RPBE//rev-vdW-DF2 gives C₂H₅(ads) → C₂H₄(ads) + H(ads) on RhAl(110) with mixed Al/Rh termination (remark: not checked against measurements) a reaction energy (each species adsorbed separately) of -0.33 eV.
optB88-vdW//rev-vdW-DF2 predicts that Ru(OH)F₄* → RuOF₄* + H* on Ru(0001) (remark: this method puts whole depositions too far uphill) has a reaction energy (each species adsorbed separately) of -0.11 eV.
rev-vdW-DF2 predicts that the elementary step MoO₂Cl₂* + Al* → MoO₂Cl* + AlCl* on Mo(111) (remark: this method puts whole depositions too far uphill) has a reaction energy (each species adsorbed separately) of -0.28 eV.
rev-vdW-DF2 on r2SCAN+rVV10 geometries gives the reaction Si-CH3 + H2S → Si-SH + CH4 of one molecule with one Si-CH3 bond in amorphous SiCN:H dielectric whose H atomic fraction is 39% (represented by Si₃₆N₂₂C₂₈H₅₄) (lowest value found among bonds of this type) (remark: the same calculation in r2SCAN+rVV10 missed its lab check on reaction energies; the glass is a bond-switching model) a reaction energy (from the free gas and the empty glass, with the by-product removed to the gas, negative if favourable) of -1.03 eV.
rev-vdW-DF2 on r2SCAN+rVV10 geometries gives the reaction B-O + H2O → B-OH + H-O of one molecule with one B-O bond in borosilicate glass with a 4:15 molar ratio of boron to silicon (model composition Si₃₀B₈O₇₂) (one reaction site chosen for a low transition state: 1.37 Å bond, attacked B 3-fold coordinated by O, leaving O linked to 1 B and 1 Si at 124° from the bond) (remark: the same calculation in r2SCAN+rVV10 missed its lab check on reaction energies; the glass is a bond-switching model) a reaction energy (from the free gas and the empty glass, negative if favourable) of -0.51 eV.
rev-vdW-DF2 predicts that scission of surface-bound CH₂OH into surface-bound CH₂ and OH on Rh(211) (remark: not checked against measurements) has a reaction energy (each species adsorbed separately) of -0.62 eV.
r2SCAN+rVV10//rev-vdW-DF2 gives the reaction H2O* → OH* + H* on Ir(111) precovered with 13.6 F per nm² (1.03 nm² cell) (remark: not checked against measurements) a reaction energy (each species adsorbed separately) of 1.42 eV.
RPBE//rev-vdW-DF2 predicts that the reaction Ta(N(CH3)2)2* → Ta(N(CH3)2)* + N(CH3)2* on N-terminated ε-TaN(10-11) (remark: this method puts whole depositions too far uphill) has a reaction energy (each species adsorbed separately) of -0.13 eV.